Computed values

We ran DFT (PBEsol) on lithium at the copper position (site 2 of 2) in copper(II) tantalate (CuTa<sub>2</sub>O<sub>6</sub>) [Immm] (1 of 4 replaced) and found that its total spin magnetic moment of the cell is 1.905 Bohr magnetons and its largest single-site spin moment (m<sub>max</sub>) is 0.552 Bohr magnetons. When a neutral O vacancy (site 1 of 4) in VP2O7 [P1] (40-atom cell) is calculated with r2SCAN meta-GGA, the total spin magnetic moment of the cell is 6 Bohr magnetons and the largest single-site spin moment (m<sub>max</sub>) is 1.544 Bohr magnetons. We ran r2SCAN meta-GGA on carbon at the boron position in Rb<sub>2</sub>B<sub>2</sub>Se<sub>7</sub> [P-1] (1 of 8 replaced) (remark: doubtful: two programs disagree under PBEsol) and found that its total spin magnetic moment of the cell is 1 Bohr magnetons. When a neutral Ga vacancy (site 1 of 2) in In2GaN3 [R3] (24-atom cell) is calculated with r2SCAN meta-GGA, the total spin magnetic moment of the cell is 3 Bohr magnetons and the largest single-site spin moment (m<sub>max</sub>) is 0.694 Bohr magnetons. When a neutral V vacancy in VIrO5 [C2/c] (28-atom cell) is calculated with HSE12s, the total spin magnetic moment of the cell is 3 Bohr magnetons and the largest single-site spin moment (m<sub>max</sub>) is 0.979 Bohr magnetons. We ran r²SCAN+D4 on Te substituting for I (site 3 of 3) in CuInBrI3 [P1] (1 in 15) and found that its total spin magnetic moment of the cell is 1 Bohr magnetons and its largest single-site spin moment (m<sub>max</sub>) is 0.332 Bohr magnetons. We ran r2SCAN meta-GGA on a neutral Bi vacancy in cubic K3Bi [Fm-3m] (32-atom cell) and found that its total spin magnetic moment of the cell is 1 Bohr magnetons and its largest single-site spin moment (m<sub>max</sub>) is 0.031 Bohr magnetons. When neutral sulfur on the manganese site (site 1 of 2) in manganese bismuth sulfide (MnBi<sub>2</sub>S<sub>4</sub>) [C2/m] (periodic cell with 28 atoms) is calculated with DFT (PBEsol) (remark: not the ground state), the total spin magnetic moment of the cell is 13 Bohr magnetons and the largest single-site spin moment (m<sub>max</sub>) is 3.912 Bohr magnetons. We ran DFT (PBEsol) on molybdenum at the silicon position in indium disilicate (In<sub>2</sub>Si<sub>2</sub>O<sub>7</sub>) [Fd-3m] (1 of 8 replaced) (remark: doubtful: the moment doesn't fit the electron count, so bands are partly filled on this k-mesh) and found that its total spin magnetic moment of the cell is 1.889 Bohr magnetons and its largest single-site spin moment (m<sub>max</sub>) is 1.026 Bohr magnetons. When gallium at the tantalum position in B-tantalum pentoxide (Ga doping level: 25%) is calculated with TM, the total spin magnetic moment of the cell is 2 Bohr magnetons and the largest single-site spin moment (m<sub>max</sub>) is 0.672 Bohr magnetons. We ran HSE06 hybrid DFT on arsenic at the sulfur position in Be<sub>2</sub>STe [I-42d] (1 of 8 replaced) (remark: doubtful) and found that its total spin magnetic moment of the cell is 1 Bohr magnetons. When gadolinium at the titanium position in titanium disulfide (TiS<sub>2</sub>) [I4<sub>1</sub>/amd] (1 of 8 replaced) is calculated with r2SCAN meta-GGA (remark: doubtful), the total spin magnetic moment of the cell is 6.497 Bohr magnetons and the largest single-site spin moment (m<sub>max</sub>) is 6.934 Bohr magnetons.